First-principles data

* HfSi<sub>2</sub>O<sub>6</sub> in C222, (100) in-plane biaxial strain of -1.6%: DFT-PBE (remark: doubtful) hole mass (harmonic mean over directions) 2.341 m_e, energy relative to the unstrained cell 4.149 meV/atom
* Sn<sub>3</sub>ZrSe<sub>6</sub>Te<sub>2</sub> in Pm: PBE+D3(BJ) density 6.059 g/cm³, mean distance to the nearest neighbour 2.747 Å, lattice constant a 6.853 Å, lattice constant b 3.824 Å, lattice constant c 12.30 Å, β of the conventional cell 90.35 °
* BaSrTa<sub>2</sub>O<sub>6</sub> in P4/mmm, +1.6% [100] uniaxial strain, lateral dimensions fixed: DFT-PBEsol mean distance to the nearest neighbour 2.194 Å, shortest distance from Ta to its first shell of neighbours 2.000 Å, longest distance from Ta to its first shell of neighbours 2.059 Å
* KScO<sub>2</sub> in R-3m, uniaxial [1-100] strain of -3%: DFT (LDA) lowest optical phonon at the zone centre (negative if imaginary) 139.5 cm⁻¹